{"compound": "Ru(CH₂CHCH₂)* → Ru* + CH₂CHCH₂* on the Ru(0001) surface", "method": "harmonic transition-state theory on rev-vdW-DF2", "remark": "this method missed its lab check on barriers", "log10(kf/s⁻¹) at 200 °C": 8.4, "log10(kf/s⁻¹) at 300 °C": 8.9, "log10(kf/s⁻¹) at 400 °C": 9.3, "base-10 logarithm of the per-site reverse rate constant in s⁻¹ at 300 °C and unit coverages": 8.4}
{"compound": "diamond (C)", "system": "Ga interstitial, at the lowest point of the migration energy curve", "method": "r²SCAN", "remark": "a rival form or path lies close; this method missed its lab check", "P_min (q = +1, EF at VBM), lowest principal value of the elastic dipole tensor Pij (P > 0 for expansion) [eV]": 35.6, "middle principal elastic dipole moment at charge +1, Fermi level at VBM (sign convention: positive expands the crystal) [eV]": 52.8, "maximum principal elastic dipole, charge +1, EF − E_VBM = 0 (positive for expansion) [eV]": 84.5}
{"compound": "non-crystalline La₂O₃", "system": "5 cells, 105 atoms per cell", "method": "r2SCAN+rVV10", "remark": "a learned potential made the glass", "density [g/cm³]": 6.20}
{"compound": "pristine (-111) facet of m-HfO₂", "system": "Cl atom (bonded to Hf of the surface) of reacted HCl (split into Cl (on Hf) and H (on O)), at a coverage of 0.76/nm²", "method": "r2SCAN ΔSCF on r2SCAN+rVV10 geometries", "remark": "not checked against measurements; other products may be lower", "Cl 2p3/2 binding energy minus that of Cl bonded to H in gaseous HCl [eV]": -3.98, "Cl 2p3/2 initial-state shift vs. H-bound Cl in HCl(g) [eV]": -1.28, "final-state contribution to the Cl 2p3/2 core-level shift relative to Cl bonded to H in gas-phase HCl [eV]": -2.70}
{"compound": "w-Al₀.₇₅₀Gd₀.₂₅₀N with a 180° domain wall on (11-20)", "system": "armchair polarity-inversion boundary, single sample of random alloy occupancy over 240 sites", "method": "HSE06 on r2SCAN+rVV10 geometries", "remark": "not checked against measurements", "domain-wall energy [mJ/m²]": 228, "mean ΔEDW,mig (flat wall, single step) [mJ/m²]": 182}
{"compound": "bare Mo(110) slab", "system": "surface Mo atom (bonded to 10 Mo, and to O and Si of the adsorbate; 0.1 Å above the adsorbate-free surface's top heavy atom) beside intact adsorbed Si(OEt)4, at a coverage of 0.89/nm²", "method": "r2SCAN ΔSCF on r2SCAN+rVV10 geometries", "remark": "its lab check passed, but had no case like this; partly dissociated, with a bond stretched by over 18%", "binding energy Eb of the molybdenum 3d5/2 level with respect to the Fermi energy after calibration to one experimental line [eV]": 227.78, "ΔEB(Mo 3d5/2) relative to the substrate line [eV]": -0.11, "initial-state term of ΔEB(Mo 3d5/2) relative to the substrate line [eV]": -0.04, "core-hole screening contribution to the Mo 3d5/2 BE shift relative to the substrate signal [eV]": -0.07}
{"compound": "m-HfO₂(001) on a-SiO₂", "system": "Hf atom (bonded to 8 O at 2.02 to 2.52 Å; 2.3 Å from the defect's centre; 1.1 Å into the monoclinic HfO2 from the interface) at an O vacancy (charge +2; 1.8 Å into the monoclinic HfO2 from the interface) in a stack", "method": "PBEsol ΔSCF on HSE06 geometries", "remark": "atoms' shifts narrowly missed their lab check; one small model of the interface; atoms move off their sites; the frozen core made Hf's shifts 21% too large in test molecules", "Hf 4f BE shift vs. the mean BE inside defect-free m-HfO₂ [eV]": 1.44, "Hf 4f initial-state BE shift relative to the average for atoms inside pristine monoclinic HfO₂ [eV]": 1.40, "Hf 4f ΔBE, final-state part (ref. mean line inside defect-free m-HfO₂) [eV]": 0.04}
{"compound": "gas-phase dissociative electron attachment e⁻ + TeMeCl → TeCl + CH3⁻", "method": "PBE0-D3(BJ)//ωB97X-D3(BJ)", "remark": "not checked against measurements", "0 K thermochemical threshold energy [eV]": 2.29}
{"compound": "Zn-Ta co-doped h-BN-like AlN (16.7% Zn, 8.33% Ta of cation sites), constrained to be planar", "system": "relaxed lattice parameters and positions (zero stress), one Al₃₆Zn₈Ta₄N₄₈ SQS, no configurational averaging", "method": "LDA", "remark": "not checked against measurements", "lattice parameter a [Å]": 3.324, "lattice constant c [Å]": 4.213}
{"compound": "CuAl₂", "space_group": "No. 140", "system": "unsupported 1.84-nm-thick nanosheet with (110) faces, made, atomic layers: 17, termination: Al on both faces, as-cut spacing to next Al layer: 1.35 Å, adsorbate: ordered F on top face, coverage: 4.9 atoms/nm²", "method": "PBEsol on rescaled r2SCAN geometries", "remark": "not checked against measurements", "surface binding energy per adsorbed F atom with respect to ½ F₂ (negative if favourable, not ZPE-corrected) [eV]": -4.58}
{"compound": "hydroxylated monoclinic ZrO2(-111), with 4.5 bridging OH per nm²", "system": "C atom (in C6H6N; bonded to H and 2 C; one of 4 alike) of the adsorbed product of the step OH* + aniline → NHPh* + H2O, coverage 0.75 per nm²", "method": "PBEsol ΔSCF on r2SCAN+rVV10 geometries", "remark": "not checked against measurements; the product may have lower forms", "core-level C 1s binding-energy shift (relative to C bonded to H and 2 C in gaseous aniline, 1.39 and 1.40 Å from its heavy neighbours) [eV]": -1.09}
{"compound": "unsupported ultrathin film of rutile-phase TiO₂ (P42/mnm) consisting of 4 cation planes parallel to (110)", "system": "unpassivated", "method": "one-shot HSE06 on r2SCAN+rVV10 orbitals and geometries", "remark": "not checked against measurements; these methods wrongly put other TiO2 phases below rutile", "relative energy with respect to the bulk rutile phase (P42/mnm) [meV per cation]": 138.1}